Calculated properties

LiSrN (space group P4₂/mmc), neutral interstitial N (Nᵢ), 24-atom cell / GGA-PBE / calculated energy separation between the highest filled and lowest empty states 0.000 eV
SnSi₅Ge₆ (space group Cm), neutral Ge vacancy (V_Ge) (site 4 of 6), 36-atom cell / WC / calculated energy separation between the highest filled and lowest empty states 0.000 eV
Janus SnSSe, P at the Se position (P_Se), under +0.75% of biaxial strain in the (0001) plane, 16.7% P / HSE / calculated energy separation between the highest filled and lowest empty states 0.304 eV / largest single-site spin moment (m_max) 0.255 μ_B
GeSi3 (space group Fmm2) / LDA / calculated energy separation between the highest filled and lowest empty states 0.000 eV
zinc blende gallium antimonide, Sn at the Ga position (Sn_Ga), 1 in 16 / r²SCAN+rVV10 / calculated energy separation between the highest filled and lowest empty states 0.000 eV
ordered Al₀.₂Sc₀.₈N (space group R3̄m) / rev-vdW-DF2 / calculated energy separation between the highest filled and lowest empty states 0.142 eV
In₆P₃As₂Sb (space group P3m1), S at the As position (S_As) (site 2 of 2), 1 in 6 / GGA-PBE / calculated energy separation between the highest filled and lowest empty states 0.000 eV
ScInN2 (space group I41/amd), neutral N vacancy, 32-atom cell / GGA-PBEsol / calculated energy separation between the highest filled and lowest empty states 0.000 eV
ordered MoS₀.₅Te₁.₅ (space group P3m1), neutral interstitial Te (Teᵢ), 24-atom cell / rev-vdW-DF2 / calculated energy separation between the highest filled and lowest empty states 0.000 eV
GeTi₂VO₈ (space group Cmm2), neutral O vacancy (Vac_O) (site 3 of 4), 24-atom cell / HSE03 / calculated energy separation between the highest filled and lowest empty states 1.265 eV / net spin magnetisation per cell 4 μ_B / largest single-site spin moment (m_max) 1.740 μ_B
Zn₆S₂Se₃Te (space group P3m1), neutral Se-on-S antisite defect (Se_S) (site 2 of 2), 36-atom cell / HSE06@PBE / calculated energy separation between the highest filled and lowest empty states 1.264 eV
ordered Si₀.₁₂₅Ge₀.₈₇₅ (space group P4̄3m), P at the Ge position (P_Ge) (next to 4 Ge), 1 in 56 / GFN1-xTB (tight binding) / calculated energy separation between the highest filled and lowest empty states 0.000 eV
vanadium(III) oxychloride (space group Pmmn), under +1.5% of biaxial strain in the (001) plane / LDA (remark: doubtful: it relaxed to a cell whose proportions differ from the given one's by over 8%) / calculated energy separation between the highest filled and lowest empty states 0.000 eV
pyrochlore yttrium zirconate, neutral Y vacancy (V_Y), 44-atom cell / B3LYP / calculated energy separation between the highest filled and lowest empty states 0.000 eV / net spin magnetisation per cell 3 μ_B / largest single-site spin moment (m_max) 0.224 μ_B
InGa3As4 (space group R3m), neutral As-on-In antisite, 32-atom cell / GGA-PBEsol / calculated energy separation between the highest filled and lowest empty states 0.000 eV
SnGeO4 (space group P-421m), Ag substituting for Sn, 1 in 4 / PBEsol0 / calculated energy separation between the highest filled and lowest empty states 0.000 eV